compound  system  functional  remark  ΔE$_{seg}$ for the lowest-energy segregation site, bulk MoSi$_2$ substitutional reference (negative = attractive) [eV]
Al on the Si site at the (103)[010] symmetric tilt grain boundary in C11b MoSi$_2$  area per solute atom of 0.99 nm²  r²SCAN  not checked against measurements  -0.42